Calculated properties

trigonal PbMn$_{2}$Cl$_{6}$ (11-20) surface in P-31m, film thickness 9.7 Å; hybrid DFT (HSE06); highest spin moment of any atom: 4.622 μ_B
trigonal BaRuPtO$_{6}$ (11-20) surface in P312, film thickness 10.5 Å; DFT (PBEsol); highest spin moment of any atom: 1.167 μ_B
VNi2Al3 in P4/mmm, (110) surface, 5.9 Å film; WC (remark: doubtful: differences from other cells or methods may come from unequal k-meshes, smearings or other settings); highest spin moment of any atom: 2.012 μ_B
orthorhombic Eu$_{2}$OI$_{2}$ in Ibam; SOGGA11 (remark: doubtful); highest spin moment of any atom: 6.576 μ_B
monoclinic CuMgP$_{2}$O$_{7}$ in C2/c; hybrid DFT (HSE06); highest spin moment of any atom: 0.805 μ_B
MoO2, (111) film, about 8 Å thick; MGGAC; highest spin moment of any atom: 1.821 μ_B
monoclinic NiC$_{4}$N$_{2}$H$_{8}$O$_{4}$ in C2/m; r2SCAN+rVV10; highest spin moment of any atom: 1.677 μ_B
rhombohedral RbCrC$_{2}$O$_{6}$ in R-3; r2SCAN+rVV10; highest spin moment of any atom: 2.582 μ_B
Na3VF6 in P21/c; BEEF-vdW; highest spin moment of any atom: 1.839 μ_B
ScAgH4Cr2O10 in P-1, neutral H interstitial, 36-atom cell; DFT (r2SCAN) (remark: doubtful: differences from other cells or methods may come from unequal k-meshes, smearings or other settings); highest spin moment of any atom: 0.804 μ_B
orthorhombic Co$_{2}$FeNi in Pmm2; DFT (PBEsol); highest spin moment of any atom: 2.406 μ_B; magnetocrystalline anisotropy energy (positive for an easy axis): -0.050 meV per atom; MCA energy density (+ easy axis, − easy plane): -0.768 MJ/m³; local orbital moment on the most magnetic species: 0.049 μ_B
Cs2RhF4Cl2 in I4/mmm; hybrid DFT (HSE06); highest spin moment of any atom: 0.697 μ_B; orientationally averaged effective hole mass (harmonic average): 2.915 m₀